{"formula": "MgZnS2", "sg": "P3m1", "case": "Cu_{Mg} center, 1 out of 9", "xc": "r2SCAN meta-GGA", "a [angstrom]": 3.882, "lattice parameter c [angstrom]": 6.382, "mean distance between the dopant and its 4 nearest neighbours [angstrom]": 2.302, "per-atom volume change ΔV/V0 [%]": -1.235}
{"formula": "Ge3Si8C", "sg": "P3m1", "case": "Sn substituting for Si (site 5 of 8), 1 in 32", "xc": "r2SCAN meta-GGA", "a [angstrom]": 3.797, "lattice parameter c [angstrom]": 18.67, "mean distance between the dopant and its 4 nearest neighbours [angstrom]": 2.513, "per-atom volume change ΔV/V0 [%]": 1.354}
{"formula": "NbW3Se6Te2", "sg": "P3m1", "case": "Sb_{Te} center (site 1 of 2), 1 out of 8", "xc": "r2SCAN+rVV10", "a [angstrom]": 3.397, "lattice parameter c [angstrom]": 26.60, "mean distance between the dopant and its 3 nearest neighbours [angstrom]": 2.760, "per-atom volume change ΔV/V0 [%]": 0.027}
{"formula": "In3Ga3PSb5", "sg": "Pmm2", "xc": "r2SCAN meta-GGA", "a [angstrom]": 4.392, "unit-cell edge length b [angstrom]": 13.27, "lattice parameter c [angstrom]": 6.244}